heavily lead-doped 3C-SiC (F-43m, doping concentration 1.5×10²¹ cm⁻³, 3.12% Si-site substitution), periodic array of neutral dopants, at the undoped r2SCAN lattice, no spin-orbit coupling | TASK on r²SCAN geometries (remark: not checked against measurements) | mean energy of the Pb s level in the conduction band (above the valence band edge) 4.75 eV | bottom of the Pb s level in the conduction band (above the valence band edge) 4.43 eV | top of the Pb s level in the conduction band (above the valence band edge) 5.08 eV | filling of the Pb s level in the conduction band 0.0 % | share on Pb of the Pb s level in the conduction band 33 %